First-principles data

Crystal; Space group; Case; Method; Remark; Lowest principal value of the saddle's elastic dipole less the ground state's orientation average (positive if it expands the crystal) [eV]; Middle principal value of the saddle's elastic dipole less the ground state's orientation average (positive if it expands the crystal) [eV]; Highest principal value of the saddle's elastic dipole less the ground state's orientation average (positive if it expands the crystal) [eV]
wolfram (W); -; F_i migration, path: the lowest for long-range travel; PBEsol; this method missed its lab check; -7.0; 2.4; 5.7
MnP-type NiSi; Pnma; Zn migration by the vacancy mechanism, path: the lowest for long-range travel along one line, on Ni's site, paired with a vacancy of Ni; RPBE; "a rival form or path lies close; not checked against measurements"; 2.1; 5.5; 15.6
aluminium nitride (AlN); -; Al-vacancy-assisted migration of Al-site Hf, path: the lowest for long-range travel, charge -2; r2SCAN; "a rival form or path lies close; not checked against measurements"; -7.8; 1.3; 17.9
β-Ga2O3; C2/m; He migration by the interstitial mechanism, path: the lowest for long-range travel along one line, charge 0; r2SCAN; not checked against measurements; -1.7; 0.8; 7.8